[HISS] substitutional Si on the C site near the SiO₂/4H-SiC(11̄00) interface, 0.2 Å into the amorphous SiO2 from interface 1, at a site bonded to 1 O + 3 Si (remark: one site in one model; includes a wider rearrangement of the stack; the same calculation in HSE06 missed its lab check): transition level above valence band of 4H-SiC (+2/+1) = 0.05 eV